First-principles data

With r2SCAN, we obtain for orthorhombic Hf2Al3 (Fdd2, orthorhombic) a net magnetic moment μ of 0.0 μ_B/atom.
With r2SCAN+rVV10, we obtain for K2As (R-3m) a crystal density of 2.58 g/cm3, a ΔE vs. competing phases of 21 meV/atom and a cohesive energy per atom of 2.13 eV atom⁻¹.
With r2SCAN, we obtain for the (101) surface plane of monoclinic Ba3IrAu (P2_1/m, monoclinic) a workfunction of 2.3 eV.
With r2SCAN, we obtain for monoclinic Y2Fe2B2C (C2/m, monoclinic) a largest atom-resolved magnetic moment of 0.63 μB, a saturation magnetization of 0.00 T, a magnitude of the spin polarisation P at the Fermi energy of 0.00 % and a lowest energy among non-FM spin configurations, referenced to FM of -7 meV per magnetic atom.